Calculated properties

formula	symmetry	method	result
ScAgSeS	No. 8	r2SCAN meta-GGA	number of electrons in occupied 4d states per Ag atom 9.8; occupied Ag 4d band centre relative to the VBM -3.55 eV; number of electrons in occupied 3d states per Sc atom 1.6; number of electrons in occupied 4p states per Se atom 4.8; occupied Se 4p band centre relative to the VBM -2.80 eV; number of electrons in occupied 3p states per S atom 4.9
La2IrAl3	P63/mmc	r2SCAN meta-GGA	number of electrons in occupied 5d states per La atom 2.3; occupied La 5d band center relative to the Fermi level -2.50 eV; number of electrons in occupied 4f states per La atom 0.2; occupied La 4f band center relative to the Fermi level -1.70 eV; number of electrons in occupied 5d states per Ir atom 8.0; occupied Ir 5d band center relative to the Fermi level -2.94 eV
Bi4PbS7	No. 8	r2SCAN+rVV10	number of electrons in occupied 6s states per Pb atom 1.9; occupied Pb 6s band centre relative to the VBM -6.76 eV; number of electrons in occupied 6p states per Pb atom 1.5; number of electrons in occupied 6s states per Bi atom 2.0; occupied Bi 6s band centre relative to the VBM -10.01 eV; number of electrons in occupied 6p states per Bi atom 2.2
CuBa2LiAs2	No. 187	r2SCAN+rVV10	number of electrons in occupied 4p states per As atom 4.8; occupied As 4p band centre relative to the VBM -1.88 eV
Cu2Sn3Cl8	C2/m	r2SCAN+rVV10	number of electrons in occupied 3d states per Cu atom 9.8; occupied Cu 3d band centre relative to the VBM -0.70 eV; number of electrons in occupied 5s states per Sn atom 2.0; occupied Sn 5s band centre relative to the VBM -5.47 eV; number of electrons in occupied 5p states per Sn atom 1.3; number of electrons in occupied 3p states per Cl atom 5.5
Ac2CdMnO6	C2/m	r2SCAN+U	number of electrons in occupied 4d states per Cd atom 9.9; occupied Cd 4d band centre relative to the VBM -6.68 eV; number of electrons in occupied 3d states per Mn atom 4.8; occupied Mn 3d band centre relative to the VBM -3.47 eV; number of electrons in occupied 6d states per Ac atom 1.1; occupied Ac 6d band centre relative to the VBM -2.45 eV
MoCrSiO6	No. 102	r2SCAN+U	number of electrons in occupied 2p states per O atom 5.0; occupied O 2p band centre relative to the VBM -3.92 eV
GaIr3Y2Si4	No. 115	r2SCAN meta-GGA	number of electrons in occupied 4p states per Ga atom 2.3; occupied Ga 4p band center relative to the Fermi level -4.74 eV; number of electrons in occupied 3p states per Si atom 2.8; occupied Si 3p band center relative to the Fermi level -4.21 eV
Bi2SrSe4	No. 63	r2SCAN+rVV10	number of electrons in occupied 6s states per Bi atom 2.0; occupied Bi 6s band centre relative to the VBM -10.18 eV; number of electrons in occupied 6p states per Bi atom 2.3; number of electrons in occupied 4p states per Se atom 4.8; occupied Se 4p band centre relative to the VBM -1.92 eV
Ga2RhLa	No. 63	r2SCAN meta-GGA	number of electrons in occupied 5d states per La atom 2.1; occupied La 5d band center relative to the Fermi level -2.83 eV; number of electrons in occupied 4f states per La atom 0.2; occupied La 4f band center relative to the Fermi level -1.84 eV; number of electrons in occupied 4d states per Rh atom 8.3; occupied Rh 4d band center relative to the Fermi level -2.75 eV
C30H32N2	No. 2	r2SCAN+rVV10	number of electrons in occupied 2p states per C atom 2.9; occupied C 2p band centre relative to the VBM -4.77 eV; number of electrons in occupied 1s states per H atom 0.7; occupied H 1s band centre relative to the VBM -5.56 eV; number of electrons in occupied 2p states per N atom 3.3; occupied N 2p band centre relative to the VBM -3.47 eV
InZn4Ba2Si3	No. 115	r2SCAN meta-GGA	number of electrons in occupied 5p states per Ba atom 6.0; occupied Ba 5p band center relative to the Fermi level -13.38 eV; number of electrons in occupied 3d states per Zn atom 10; occupied Zn 3d band center relative to the Fermi level -7.48 eV; number of electrons in occupied 5s states per In atom 1.5; occupied In 5s band center relative to the Fermi level -5.41 eV
SnSc6Ge2Te3	No. 12	r2SCAN meta-GGA	number of electrons in occupied 4s states per Ge atom 1.5; occupied Ge 4s band center relative to the Fermi level -8.20 eV; number of electrons in occupied 4p states per Ge atom 3.5; occupied Ge 4p band center relative to the Fermi level -1.75 eV; number of electrons in occupied 5s states per Te atom 1.7; occupied Te 5s band center relative to the Fermi level -11.96 eV
Mn13Al4Sb2Si2O28	C2/m	r2SCAN+U	number of electrons in occupied 3d states per Mn atom 5.2; occupied Mn 3d band centre relative to the VBM -2.62 eV; number of electrons in occupied 3p states per Al atom 0.7; occupied Al 3p band centre relative to the VBM -5.24 eV; number of electrons in occupied 5s states per Sb atom 0.7; occupied Sb 5s band centre relative to the VBM -9.32 eV
YPu4O10	I4/m	r2SCAN+U	number of electrons in occupied 4d states per Y atom 1.1; occupied Y 4d band center relative to the Fermi level -3.56 eV; number of electrons in occupied 6d states per Pu atom 1.3; occupied Pu 6d band center relative to the Fermi level -4.05 eV; number of electrons in occupied 5f states per Pu atom 4.7; occupied Pu 5f band center relative to the Fermi level -1.78 eV
Zn4Pd4Sr3	No. 71	r2SCAN meta-GGA	number of electrons in occupied 4d states per Pd atom 9.7; occupied Pd 4d band center relative to the Fermi level -2.93 eV; number of electrons in occupied 3d states per Zn atom 10; occupied Zn 3d band center relative to the Fermi level -7.35 eV